First-principles data

Task: estimate the r²SCAN+rVV10 shifted to the HSE06 gap result for EuFI (P4/nmm).
Answer: absorption threshold for vertical transitions at α = 1 μm⁻¹ 3.46 eV, calculated absorption onset relative to the band gap 0.10 eV, absorption threshold for vertical transitions at α = 10 μm⁻¹ 3.88 eV, direct-transition absorption coefficient α(589 nm) 0.00 per μm and ideal solar cell efficiency for a 0.5 μm thick absorber with direct absorption only 1.4 %

Task: estimate the r²SCAN+rVV10 shifted to the HSE06 gap result for Ca3EuI8 (R-3m).
Answer: absorption threshold for vertical transitions at α = 1 μm⁻¹ 3.31 eV, calculated absorption onset relative to the band gap 0.07 eV, absorption threshold for vertical transitions at α = 10 μm⁻¹ 6.70 eV, direct-transition absorption coefficient α(589 nm) 0.00 per μm and ideal solar cell efficiency for a 0.5 μm thick absorber with direct absorption only 2.1 %

Q: What does r²SCAN+rVV10 shifted to the HSE06 gap give for Cl$_{2}$GeSe (Pnna)?
A: The absorption threshold for vertical transitions at α = 1 μm⁻¹ is 3.51 eV, the calculated absorption onset relative to the band gap is 0.05 eV, the absorption threshold for vertical transitions at α = 10 μm⁻¹ is 3.67 eV, the direct-transition absorption coefficient α(589 nm) is 0.00 per μm and the ideal solar cell efficiency for a 0.5 μm thick absorber with direct absorption only is 1.2 %.

Task: estimate the r²SCAN shifted to the HSE06 gap result for Al$_{10}$O$_{48}$Si$_{14}$Sr$_{5}$ (P1).
Answer: absorption threshold for vertical transitions at α = 1 μm⁻¹ 7.16 eV, calculated absorption onset relative to the band gap 1.03 eV, absorption threshold for vertical transitions at α = 10 μm⁻¹ 8.36 eV, direct-transition absorption coefficient α(589 nm) 0.00 per μm and ideal solar cell efficiency for a 0.5 μm thick absorber with direct absorption only 0.0 %

Q: What does r²SCAN+U shifted to the HSE06 gap give for trigonal As2CrLaO8 (No. 164)?
A: The absorption threshold for vertical transitions at α = 1 μm⁻¹ is 5.17 eV, the calculated absorption onset relative to the band gap is 0.36 eV, the absorption threshold for vertical transitions at α = 10 μm⁻¹ is 5.74 eV, the direct-transition absorption coefficient α(589 nm) is 0.00 per μm and the ideal solar cell efficiency for a 0.5 μm thick absorber with direct absorption only is 0.0 %.

Task: estimate the r²SCAN shifted to the HSE06 gap result for GaLiSTe (Cc).
Answer: absorption threshold for vertical transitions at α = 1 μm⁻¹ 3.06 eV, calculated absorption onset relative to the band gap 0.02 eV, absorption threshold for vertical transitions at α = 10 μm⁻¹ 3.34 eV, direct-transition absorption coefficient α(589 nm) 0.00 per μm and ideal solar cell efficiency for a 0.5 μm thick absorber with direct absorption only 3.8 %

Task: estimate the r²SCAN+rVV10 shifted to the HSE06 gap result for C$_{3}$H$_{10}$CaCl$_{2}$N$_{2}$O$_{4}$ (P$\bar{1}$).
Answer: absorption threshold for vertical transitions at α = 1 μm⁻¹ 6.71 eV, calculated absorption onset relative to the band gap 0.03 eV, absorption threshold for vertical transitions at α = 10 μm⁻¹ 6.90 eV, direct-transition absorption coefficient α(589 nm) 0.00 per μm and ideal solar cell efficiency for a 0.5 μm thick absorber with direct absorption only 0.0 %

Task: estimate the r²SCAN shifted to the HSE06 gap result for La(CN2)Cl (P21/m).
Answer: absorption threshold for vertical transitions at α = 1 μm⁻¹ 5.06 eV, calculated absorption onset relative to the band gap 0.39 eV, absorption threshold for vertical transitions at α = 10 μm⁻¹ 5.07 eV, direct-transition absorption coefficient α(589 nm) 0.00 per μm and ideal solar cell efficiency for a 0.5 μm thick absorber with direct absorption only 0.0 %

Task: estimate the r²SCAN shifted to the HSE06 gap result for BaClNO$_{3}$ (Pnma).
Answer: absorption threshold for vertical transitions at α = 1 μm⁻¹ 5.06 eV, calculated absorption onset relative to the band gap 0.17 eV, absorption threshold for vertical transitions at α = 10 μm⁻¹ 5.30 eV, direct-transition absorption coefficient α(589 nm) 0.00 per μm and ideal solar cell efficiency for a 0.5 μm thick absorber with direct absorption only 0.0 %

Q: What does r²SCAN shifted to the HSE06 gap give for KAc2NbO6 (C2/m)?
A: The absorption threshold for vertical transitions at α = 1 μm⁻¹ is 5.41 eV, the calculated absorption onset relative to the band gap is 0.22 eV, the absorption threshold for vertical transitions at α = 10 μm⁻¹ is 5.66 eV, the direct-transition absorption coefficient α(589 nm) is 0.00 per μm and the ideal solar cell efficiency for a 0.5 μm thick absorber with direct absorption only is 0.0 %.

Q: What does r²SCAN shifted to the HSE06 gap give for BiGdO$_{2}$S (P3m1)?
A: The absorption threshold for vertical transitions at α = 1 μm⁻¹ is 3.78 eV, the calculated absorption onset relative to the band gap is 0.43 eV, the absorption threshold for vertical transitions at α = 10 μm⁻¹ is 3.83 eV, the direct-transition absorption coefficient α(589 nm) is 0.00 per μm and the ideal solar cell efficiency for a 0.5 μm thick absorber with direct absorption only is 0.3 %.

Q: What does r²SCAN+rVV10 shifted to the HSE06 gap give for C$_{6}$H$_{9}$GdO$_{9}$ (P2$_{1}$)?
A: The absorption threshold for vertical transitions at α = 1 μm⁻¹ is 6.61 eV, the calculated absorption onset relative to the band gap is 0.19 eV, the absorption threshold for vertical transitions at α = 10 μm⁻¹ is 7.50 eV, the direct-transition absorption coefficient α(589 nm) is 0.00 per μm and the ideal solar cell efficiency for a 0.5 μm thick absorber with direct absorption only is 0.0 %.